Calculated properties

GeTe2 in I-42d by Boltzmann transport at a constant relaxation time (r2SCAN's bands fitted to HSE06's, with spin-orbit coupling) -> conductivity mass with 10²¹ holes per cm³ at 600 K 0.76 mₑ, Seebeck coefficient with 10²¹ holes per cm³ at 600 K from the bands alone 73 μV/K, ratio of the best axis's peak power factor with electrons at 600 K to the worst axis's at that doping 1.0, ratio of the best axis's peak power factor with holes at 600 K to the worst axis's at that doping 1.3, complexity factor with 10²¹ electrons per cm³ at 600 K 1.4, complexity factor with 10²¹ holes per cm³ at 600 K 2.2
P4Se3 in Pnma by Boltzmann transport at a constant relaxation time (r2SCAN's bands fitted to HSE06's, with spin-orbit coupling) -> conductivity mass with 10²¹ holes per cm³ at 600 K 3.48 mₑ, Seebeck coefficient with 10²¹ holes per cm³ at 600 K from the bands alone 108 μV/K, ratio of the best axis's peak power factor with electrons at 600 K to the worst axis's at that doping 3.0, ratio of the best axis's peak power factor with holes at 600 K to the worst axis's at that doping 4.8, complexity factor with 10²¹ electrons per cm³ at 600 K 0.5, complexity factor with 10²¹ holes per cm³ at 600 K 0.4
Li3Ta3W2Fe5Ge5 in C2 by Boltzmann transport at a constant relaxation time (r2SCAN's bands fitted to HSE06's, with spin-orbit coupling) -> conductivity mass with 10²¹ holes per cm³ at 600 K 1.20 mₑ, Seebeck coefficient with 10²¹ holes per cm³ at 600 K from the bands alone 147 μV/K, ratio of the best axis's peak power factor with electrons at 600 K to the worst axis's at that doping 1.4, ratio of the best axis's peak power factor with holes at 600 K to the worst axis's at that doping 2.2, complexity factor with 10²¹ electrons per cm³ at 600 K 0.5, complexity factor with 10²¹ holes per cm³ at 600 K 3.9